Calculated properties

ZnO(0001) (wurtzite, hydroxylated, 5.6 bridging OH/nm²), Al atom (bonded to 3 Cl, and to 2 O of the surface) of intact adsorbed AlCl3, coverage 0.92 per nm²
functional: PBEsol ΔSCF on r2SCAN+rVV10 geometries
remark: not checked against measurements; the slab has an unscreened polarization field; partly dissociated, with a bond stretched by over 18%; at best metastable, as a reacted form is lower; a bond of the surface opens
ΔEB(Al 2p3/2) relative to Al bound to 3 Cl in AlCl3(g): -4.76 eV

InP (indium phosphide), pair made of a P-on-In antisite defect and a N atom occupying a P lattice site, charge +1, spin 1/2, about C3v symmetry, nucleus: N with 3 In at 2.21 Å, part of the defect and with the most spin
functional: DFT-HSE06
remark: this charge is never the stable one
Np↑ − Np↓ in the atom's PAW sphere: 0.561 electrons

amorphous multicomponent oxide with In, Ga and Zn cations in a mole ratio of 4:1:1, O atom (bonded to 4 In; 3.04 Å from the defect) at an O vacancy (charge 0; the missing O was bonded to 4 In; nearest metals In at 1.8 Å, In at 2.1 Å, In at 2.2 Å, In at 2.8 Å and In at 3.5 Å)
functional: HSE06 on r2SCAN geometries
remark: such values missed their lab check; a learned potential made the glass; includes a lasting rearrangement of the glass
¹⁷O QCC (C_Q): 2.03 MHz

amorphous In-Ga-Zn oxide (In:Ga:Zn = 3:1:1), O atom (bonded to 4 In at 2.12 to 2.37 Å), defect-free, quenched sample 7
functional: DFT-r2SCAN
remark: such values missed their lab check; a learned potential made the glass
¹⁷O QCC (C_Q): -2.14 MHz
asymmetry ηQ of the quadrupole coupling tensor: 0.73

clean RuAl(110), ordered monolayer of the phosphonic acid C10H6F17O3P (R-PO(OH)2 → RPO3H* + ½ H2, R = 1H,1H,2H,2H-perfluorodecyl), 3.19 molecules per nm², 2 per cell
functional: BEEF-vdW on rev-vdW-DF2 geometries
remark: not checked against measurements; r2SCAN+rVV10's magnetism here may be an artefact
energy change per molecule on reaction of the gas with the uncoated surface (negative if energy is released): -2.39 eV
substrate work function before coating: 4.91 eV

hexagonal MoP (molybdenum phosphide) (P-6m2), Sn atom occupying a P lattice site
functional: PBEsol on r2SCAN geometries
remark: not checked against measurements
solution energy of Sn relative to bulk Sn and bulk P: 3.20 eV

amorphous multicomponent oxide with In, Ga and Zn cations in a mole ratio of 5:1:6, O atom (bonded to 2 In and 2 Zn; 2.98 Å from the defect) at an O vacancy holding two H (charge +2; as one H on metal and a hydroxyl; the missing O was bonded to 4 Zn; nearest metals Zn at 1.9 Å, Zn at 1.9 Å, Zn at 2.0 Å, Zn at 2.0 Å and Ga at 3.6 Å)
functional: LAK on r2SCAN geometries
remark: such values missed their lab check; a learned potential made the glass
¹⁷O QCC (C_Q): -1.67 MHz

corundum (alumina), Pt atom occupying an Al lattice site, charge 0, spin 1/2, about C1 symmetry, nucleus: Al with 6 O at 1.84 to 1.99 Å, 2.81 Å from the atom with the most spin
functional: DD-PBE0 on HSE06 geometries
²⁷Al quadrupolar coupling constant: 1.77 MHz
spin density integrated over the atom's Voronoi cell: -0.003 electrons

interstitially incorporated Mn in amorphous Al2O3, mean over cells' lowest sites
functional: r2SCAN+rVV10 on r2SCAN geometries
remark: not checked against measurements; a learned potential made the glass
(3+/2+) charge transition level above the VBM: 0.63 eV

Br-adsorbed Al(100) (θ = 6.3 Br/nm², initially adsorbate-free surface), removal of one surface atom as AlBr3(g), 1.27 nm² cell
functional: rev-vdW-DF2//r2SCAN+rVV10
remark: not checked against measurements; a rebuilt layer, which a real surface needn't reach; an upper bound
lowest-energy removal cost among the sites examined, any ligands taken off the surface: 1.73 eV

adsorbate-free Si(001)-(2 × 1), reaction H2O(g) → OH* + H* (dissociative adsorption) at facing atoms of two dimer rows (bare Si and bare Si), 2.36 nm² cell
functional: RPBE//r2SCAN+rVV10
remark: not checked against measurements
energy of adsorption of the unreacted species (exothermic taken as negative): -0.45 eV

HfO2, recoiling O atom, monoclinic baddeleyite structure, axes a < b < c, β = 99°, bonded to 3 Hf, 192-atom cell at 0 K, kicked along [1 -0.98 0.34], 17° from pointing at a bonded neighbour, on a line that passes 0.6 Å from the Hf atom 2.0 Å ahead, one trajectory after a recoil of 42.8 eV
functional: r2SCAN molecular dynamics
remark: the pseudopotentials are a few % off in the closest collision
ΔE_pot at 2.48 fs (relative to the pristine crystal): 5.85 eV
ΔE_pot at 4 fs (relative to the pristine crystal): 21.09 eV
ΔE_pot at 5.71 fs (relative to the pristine crystal): 31.69 eV
ΔE_pot at 8.58 fs (relative to the pristine crystal): 7.75 eV
ΔE_pot at 12.23 fs (relative to the pristine crystal): 6.11 eV
ΔE_pot at 18.44 fs (relative to the pristine crystal): 11.49 eV

clean GaAs(110) surface after uptake of 3.0 Br atoms/nm², reaction Br(g) → Br(surface), 1.35 nm² cell
functional: rev-vdW-DF2//r2SCAN+rVV10
remark: r2SCAN+rVV10 missed its lab check on metals; a rebuilt layer, which a real surface needn't reach
mean energy of reaction for building up this coverage from zero: -2.82 eV

decomposition of SiH3CH3* to SiH2CH3* + H* over Ni/Si-terminated NiSi(111) in the presence of preadsorbed atomic chlorine (6.9 atoms/nm²), 1.16 nm² cell
functional: RPBE//rev-vdW-DF2
remark: the layer rearranges into a higher form than its reference, and a lower one may exist; the saddle has no imaginary mode on a rigid slab; the surface itself rearranges
reverse activation energy relative to the separately adsorbed products: 0.51 eV

amorphous Ga-Zn-O with Ga:Zn = 5:1, Ga atom (with a share of the trapped electrons; neighbours O at 1.85, 1.97 and 2.01 Å; nearest metal Ga at 2.51 Å; 1.44 Å from the defect) at an O vacancy (charge 0; the missing O was bonded to 3 Ga; nearest metals Ga at 1.3 Å, Ga at 1.4 Å, Ga at 3.0 Å, Ga at 3.2 Å and Ga at 3.5 Å)
functional: HSE06 ΔSCF on r2SCAN geometries
remark: not checked against measurements; a learned potential made the glass; includes a lasting rearrangement of the glass
ΔBE(Ga 2p) relative to the Ga mean in the defect-free film: -0.07 eV

ALD surface step HCOOH* + F* → HCOO* + HF* on Rh(111) with 9.9 nm⁻² of preadsorbed F, 1.01 nm² cell
functional: RPBE//rev-vdW-DF2
remark: only an estimate, as no saddle converged
activation energy relative to the separately adsorbed reactants: 0.70 eV

diamond (Fd-3m) with 0.781% of the C atoms replaced by Sb (1.4×10²¹ cm⁻³), periodic array of neutral dopants, at the undoped r2SCAN lattice, no spin-orbit coupling
functional: HSE06 on r2SCAN geometries
remark: not checked against measurements
Fermi energy measured from the bottom of the conduction band: 0.254 eV

2×1-reconstructed clean Ge(001), reaction NH3(g) → NH2* + H* (dissociative adsorption; NH2 goes to the Ge atom and H to the Sn atom) at the two atoms of one dimer (bare Ge and bare Sn), 2.56 nm² cell
functional: rev-vdW-DF2//r2SCAN+rVV10
remark: not checked against measurements
precursor-state adsorption energy before reaction (negative = bound): -1.03 eV
reaction energy relative to the separated reactants: -0.26 eV

interstitially incorporated Ga in amorphous Ta50N32O18, relaxed from the largest voids, mean over sites
functional: DFT-r2SCAN
remark: a learned potential made the glass
net atomic charge of Ga from Bader analysis, saddle point of the easiest hop: 0.88 e
V_Bader(Ga) at the lowest-barrier saddle point: 13.7 Å3
magnetic moment of Ga at the easiest hop's saddle: 0 Bohr magnetons
nearest-neighbor distance of Ga at the saddle point of the lowest-barrier hop: 1.99 Å

cubic Ta (tantalum) (Im-3m), Cr on Ta's site at the 1/2⟨111⟩ edge dislocation, Burgers vector 1/2⟨111⟩, line along ⟨112⟩, glide plane (110), one defect per 8.0 Å of line
functional: DFT-PBEsol
bulk value of the shortest Cr bond length: 2.75 Å
Lowdin charge of Cr, bulk: 0.34 e

interstitially incorporated Ir in amorphous AlN, charge 0, mean over cells
functional: HSE06 on r2SCAN geometries
remark: not checked against measurements; a learned potential made the glass; a lower path may be missing
migration energy barrier to a distance of 10 Å, referenced to the lowest site: 3.73 eV

amorphous In-Zn-O with In:Zn = 1:3, In atom (bonded to 5 O at 2.06 to 2.28 Å), defect-free, quenched sample 5
functional: HSE06 on r2SCAN geometries
remark: such values missed their lab check, which had only other elements; a learned potential made the glass
indium-115 quadrupolar coupling C_Q: -238 MHz

α-cristobalite SiO2(101) surface with 4.9 single silanol groups per nm², surface O atom (bonded to H and Si, and to Ga of the adsorbate; donating an H bond to O; 0.3 Å below the adsorbate-free surface's top heavy atom) beside intact adsorbed GaMe2Cl, coverage 0.61 per nm²
functional: HSE06 ΔSCF on r2SCAN+rVV10 geometries
remark: its lab check passed, but had no case like this
O 1s BE (vs. E_vac of the adsorbate-free surface, one-point calibration to experiment): 539.13 eV
oxygen 1s core-electron binding energy shift (ΔCEBE) from the same level in the substrate: 1.18 eV

second transition state in the aqueous cleavage of the Si-Si bond of SiF3-SiH3 (a cluster model of silicon) by OH⁻ with N(CH3)4⁺, 3 further explicit waters, etchant at 1 mol/L, its parts already together, associative path; at this point: Si-Si breaks
functional: ωB97M-V/SMD//B3LYP-D4
Wiberg bond index of the Si–Si bond to the leaving group: 0.16
net atomic charge of the silicon centre from intrinsic atomic orbitals: 2.04 e
IAO partial charge of the leaving silicon atom: -0.28 e

amorphous In-Ga-O with In:Ga = 1:5, O atom (bonded to 2 In and 2 Ga; 3.95 Å from the defect) at interstitial H (charge +1; as a hydroxyl; nearest metals Ga at 2.4 Å, In at 2.6 Å, Ga at 2.7 Å, Ga at 2.9 Å and Ga at 3.0 Å)
functional: DFT-r2SCAN
remark: such values missed their lab check; a learned potential made the glass
¹⁷O QCC (C_Q): 1.77 MHz
asymmetry ηQ of the quadrupole coupling tensor: 0.83

SiH3CH3(a) → SiH2CH3(a) + H(a) on Si-terminated CoSi2(111) predosed to a coverage of 5.4 Co atoms/nm², 1.12 nm² cell
functional: rev-vdW-DF2
remark: this method missed its lab check on clean surfaces' barriers; the saddle has no imaginary mode on a rigid slab
reverse activation energy relative to the separately adsorbed products: 0.75 eV
Ea,app (from the gas-phase reactant): -1.81 eV

BN (boron nitride), recoiling N atom, hexagonal BN structure, bonded to 3 B, 192-atom cell at 0 K, at r2SCAN+rVV10's lattice, kicked along [0.76 -1 0.24 -0.22], 24° from pointing at a bonded neighbour, on a line that passes 0.6 Å from the B atom 1.3 Å ahead
functional: r2SCAN molecular dynamics
remark: not checked against measurements; from the kinematics of one head-on collision with a free atom
threshold Xe ion energy for any lasting displacement damage: 89.3 eV
threshold electron energy for any lasting knock-on damage: 170 keV

beta-Ga2O3 (C2/m), C on O's site next to Ca on Ga's site, charge 0, spin 1/2, on the O site with 3 Ga at a mean 1.91 Å and the Ga site with 6 O at a mean 2.00 Å, about C1 symmetry, nucleus: O with 1 C at 1.42 Å and 2 Ga at 1.91 to 2.18 Å, 1.42 Å from the atom with the most spin
functional: DFT-HSE06
isotropic hyperfine interaction with the oxygen-17 nucleus: -17.5 MHz
axial component of the ¹⁷O hyperfine tensor, (A∥ − A_iso)/2: -23.5 MHz
nuclear quadrupole coupling constant of ¹⁷O: -7.47 MHz
asymmetry of the EFG tensor: 0.52
spin density integrated over the atom's Voronoi cell: 0.130 electrons
s-orbital spin population in the atom's PAW sphere: 0.003 electrons

gaseous VCp(OH), name: (cyclopentadienyl)(hydroxo)vanadium
functional: binary-encounter-Bethe (BEB) theory on Hartree-Fock orbitals with an ωB97M-V threshold
remark: not checked against measurements
total electron-impact ionization cross section at 50 eV: 14.9 Å²
total electron-impact ionization cross section at 70 eV: 16.0 Å²
total electron-impact ionization cross section at 100 eV: 15.8 Å²
total electron-impact ionization cross section at 200 eV: 12.9 Å²
total electron-impact ionization cross section at 500 eV: 7.77 Å²
total electron-impact ionization cross section at 1000 eV: 4.77 Å²

cubic ordered Ga0.25Al0.75P (P-43m), Li atom occupying an Al lattice site, an ordered alloy, with the pure elements as reservoirs
functional: rev-vdW-DF2 with HSE06 band edges
remark: not checked against measurements
formation energy for EF in the middle of the band gap: 1.97 eV
equilibrium charge state for a mid-gap Fermi level: -2 e

gas-phase dissociative ionization e⁻ + NbCl4(OiPr) → NbCl3(OiPr)⁺ + Cl + 2 e⁻
functional: PBE0-D3(BJ)//ωB97X-D3(BJ)
remark: not checked against measurements
thermochemical threshold Eth(0 K): 10.02 eV

cubic HfC (hafnium carbide) (Fm-3m), Ag diffusion via vacancies, on Hf's site, paired with a vacancy of Hf, rich limits set by the pure elements or spontaneous vacancies, ignoring other compounds
functional: PBEsol on r2SCAN geometries
remark: the same calculation in r2SCAN missed its lab check; an upper bound; a lower path may be missing; diffusion in real samples may be far faster
activation energy of diffusion with equilibrium vacancies, Hf-rich: 11.58 eV
activation energy of diffusion with equilibrium vacancies, C-rich: 10.36 eV